Q: What does r2SCAN give for rock salt-type GaN:Mg,Ta (4.17% Mg, 2.08% Ta, relative to all cations) (stress-free, Ga45Mg2TaN48 SQS supercell, one configuration) (remark: the same calculation in r2SCAN+rVV10 missed its lab check)?
A: The relative energy with respect to the wurtzite phase is 846.6 meV per formula unit.

Q: What does r2SCAN+rVV10 give for zincblende BeO with 25% Zn cation substitution (stress-free, Be36Zn12O48 SQS supercell, one configuration) (remark: not checked against measurements)?
A: The relative energy with respect to the wurtzite phase is 16.3 meV per formula unit.

Q: What does HSE06 on r2SCAN+rVV10 geometries give for Be/Zr co-doped zinc-blende GaN (4.17% Be and 4.17% Zr, as fractions of cation sites) (stress-free, Ga44Be2Zr2N48 SQS supercell, one configuration) (remark: not checked against measurements)?
A: The relative energy with respect to the wurtzite phase is 31.0 meV per formula unit.

Task: estimate the PBEsol result for layered hexagonal (held flat) Al0.75Sc0.25N with As on 2.08% of the anion sites (stress-free, one quasi-random Al36Sc12N47As cell) (remark: not checked against measurements).
Answer: relative energy with respect to the wurtzite phase 124.8 meV per formula unit

Q: What does r2SCAN+rVV10 give for GaN, layered hexagonal, buckling suppressed by constraint, cation-site dopants Mg (8.33%) and Ge (8.33%) (stress-free, Ga40Mg4Ge4N48 SQS supercell, one configuration) (remark: not checked against measurements)?
A: The relative energy with respect to the wurtzite phase is 434.2 meV per formula unit.

Task: estimate the LDA result for layered hexagonal ZnO alloyed with Mn (25% of the cation sublattice), flat layers imposed (stress-free, Zn36Mn12O48 SQS supercell, one configuration) (remark: not checked against measurements; an electronic state is unsure; a structure has almost no gap, so the k-mesh may be too coarse; sensitive to the k-mesh or electronic state).
Answer: relative energy with respect to the wurtzite phase 99.3 meV per formula unit

Task: estimate the PBEsol result for rock salt-type AlN:Be,Zr (16.7% Be, 16.7% Zr, relative to all cations) (stress-free, Al32Be8Zr8N48 SQS supercell, one configuration) (remark: the same calculation in r2SCAN+rVV10 missed its lab check).
Answer: relative energy with respect to the wurtzite phase 160.9 meV per formula unit

Task: estimate the LDA result for layered hexagonal (held flat) AlN with Be on 25% of the cation sites and Si on 25% of the cation sites (stress-free, one quasi-random Al24Be12Si12N48 cell) (remark: not checked against measurements).
Answer: relative energy with respect to the wurtzite phase 326.4 meV per formula unit

Task: estimate the LDA result for Mg/Ta co-doped zinc-blende GaN (8.33% Mg and 4.17% Ta, as fractions of cation sites) (stress-free, Ga42Mg4Ta2N48 SQS supercell, one configuration) (remark: not checked against measurements).
Answer: relative energy with respect to the wurtzite phase 50.4 meV per formula unit

Q: What does HSE06 on r2SCAN+rVV10 geometries give for layered hexagonal Zn0.67Mg0.33O alloyed with Ca (8.33% of the cation sublattice), flat layers imposed (stress-free, Zn28Mg16Ca4O48 SQS supercell, one configuration) (remark: not checked against measurements)?
A: The relative energy with respect to the wurtzite phase is 54.9 meV per formula unit.

Q: What does r2SCAN give for rock salt-type AlN:In,Lu (4.17% In, 4.17% Lu, relative to all cations) (stress-free, Al44In2Lu2N48 SQS supercell, one configuration) (remark: the same calculation in r2SCAN+rVV10 missed its lab check)?
A: The relative energy with respect to the wurtzite phase is 394.7 meV per formula unit.

Q: What does PBEsol give for rock salt-type ZnO:Li,Ga (16.7% Li, 16.7% Ga, relative to all cations) (stress-free, Zn32Li8Ga8O48 SQS supercell, one configuration) (remark: the same calculation in r2SCAN+rVV10 missed its lab check)?
A: The relative energy with respect to the wurtzite phase is 100.1 meV per formula unit.

Task: estimate the LDA result for cubic (zinc blende) AlN with 8.33% cation substitution by Ti and 8.33% anion substitution by C (stress-free, Al44Ti4C4N44 SQS supercell, one configuration) (remark: not checked against measurements).
Answer: relative energy with respect to the wurtzite phase 46.5 meV per formula unit

Task: estimate the r2SCAN+rVV10 result for rock salt-type ZnO:Li,B (4.17% Li, 4.17% B, relative to all cations) (stress-free, Zn44Li2B2O48 SQS supercell, one configuration) (remark: this method missed its lab check).
Answer: relative energy with respect to the wurtzite phase 160.6 meV per formula unit

Task: estimate the r2SCAN+rVV10 result for zinc blende Al0.67Sc0.33N with Zn on 8.33% of the cation sites and Si on 8.33% of the cation sites (stress-free, one quasi-random Al24Sc16Si4Zn4N48 cell) (remark: not checked against measurements).
Answer: relative energy with respect to the wurtzite phase 73.5 meV per formula unit

Q: What does LDA give for zincblende GaN with 25% Cr cation substitution (stress-free, Ga36Cr12N48 SQS supercell, one configuration) (remark: not checked against measurements; a structure has almost no gap, so the k-mesh may be too coarse)?
A: The relative energy with respect to the wurtzite phase is -26.9 meV per formula unit.